Calculated properties

LAK ΔSCF on r²SCAN geometries run on reduced-density amorphous InGaZnO4 (ρ = 5.24 g cm⁻³), Ga atom (neighbours O at 1.80, 1.83, 1.87 and 1.87 Å; nearest metal Zn at 2.84 Å), defect-free, quenched sample 3 (remark: not checked against measurements; a learned potential made the glass) finished: Ga 2p XPS binding energy shift vs. the mean over Ga atoms in the defect-free film = -0.14 eV